First-principles data

Formula  Space group  Functional  Result
PtPd2Au  R-3m  r²SCAN  density of states within about 0.2 eV of the Fermi level 1.386 states/eV per atom; mean Fermi velocity 3.144 10⁵ m/s
Zr6MnIn2  P-62m  MS-B86bl  density of states within about 0.4 eV of the Fermi level 1.095 states/eV per atom